Calculated properties

compound, space group, case, method, remark, result
Ga3IrSr(110), Cmcm, -, the study of adsorption in HSE06 (starting from r²SCAN's structures), -, H adsorption energy (HSE06) -0.36 eV; S adsorption energy (HSE06) -1.646 eV; E_ads(H) − E_ads(S) (HSE06) 1.29 eV
Cu6HoPd6(001), Immm, -, the study of adsorption in HSE06 (starting from r²SCAN's structures), -, H adsorption energy (HSE06) -0.63 eV; energy of adsorption of CO from the Heyd–Scuseria–Ernzerhof (HSE06) functional -1.286 eV; HSE06 adsorption energy difference E_ads(H) − E_ads(CO) 0.66 eV
Ge2Hf5Sb2(100), Cmce, -, the study of adsorption in HSE06 (starting from r²SCAN's structures), -, H adsorption energy (HSE06) -0.865 eV
LaPd4Y(150), Cmcm, -, the study of adsorption in HSE06 (starting from r²SCAN's structures), -, H adsorption energy (HSE06) -0.878 eV; energy of adsorption of CO from the Heyd–Scuseria–Ernzerhof (HSE06) functional -1.48 eV; HSE06 adsorption energy difference E_ads(H) − E_ads(CO) 0.61 eV
Ti6GaSi, P-6m2, (0001) surface, the study of adsorption in HSE06 (starting from r²SCAN's structures), on one of two sides that nearly tie, H adsorption energy (HSE06) -1.49 eV; S adsorption energy (HSE06) -3.48 eV; E_ads(H) − E_ads(S) (HSE06) 2.00 eV
β-Hf(100), -, -, the study of adsorption in HSE06 (starting from r²SCAN's structures), -, H adsorption energy (HSE06) -0.909 eV
Ga4GeSb2Te(102), I-42m, -, the study of adsorption in HSE06 (starting from r²SCAN's structures), at this coverage, H adsorption energy (HSE06) 0.15 eV
AlCo2Ge2(0001), P-3m1, -, the study of adsorption in HSE06 (starting from r²SCAN's structures), -, H adsorption energy (HSE06) -0.122 eV; energy of adsorption of CO from the Heyd–Scuseria–Ernzerhof (HSE06) functional -0.98 eV; HSE06 adsorption energy difference E_ads(H) − E_ads(CO) 0.86 eV